Simulation summary

With HSE06+D3, we obtain for C14H10N4O4 (P-1, triclinic) (under 1.5 GPa) a first-shell N bond distance (max.) of 1.332 Å and a relative change in volume ΔV/V_0 of -9.415 %.

With OFR2, we obtain for intermetallic Ti8Fe6IrRh (I4/mmm, tetragonal) a D(E) averaged from about 0.4 eV below to about 0.4 eV above E_F of 0.611 states/eV per atom, a spin polarization P close to the Fermi level of 42.19 % and a maximum spin magnetic moment on a single atom of 0.884 μB.

With SevenNet-0 (machine-learned potential), we obtain for intermetallic Ag8CuBi3 (P3m1, trigonal) an enthalpy of formation of 0.17 eV/atom.

With BEEF-vdW, we obtain for Ni2Se3S (Cm) (remark: doubtful: it includes the strain energy of another functional's geometry) a total energy with respect to the C2/m configuration with 42% unlike-atom pairs of -0.969 meV atom⁻¹.

With LDA, we obtain for titanium yttrium nitride (Ti6Y2N) (P-3m1, trigonal) (under 4.5 GPa) a calculated E_g of 0.00 eV.

Calculations on intermetallic IrPt4Al5 (P4/mmm, tetragonal) with PET-OMat-S (machine-learned potential) yield a lowest zone-center optical phonon frequency (negative if imaginary) of 37.86 cm-1.

With PBEsol+DMFT, we obtain for intermetallic NbAl6 (C2/m, monoclinic) a largest screened d-shell local moment in the paramagnetic phase of 0.102 μB, a largest instantaneous d-electron local moment of 1.736 μB and a quasiparticle mass enhancement of 1.038.

With SevenNet-l3i5 (machine-learned potential), we obtain for Bi2TeO6 (Aea2) (+1.5% biaxial strain in the (001) plane) an average volume per atom of 14.4 Å3/atom.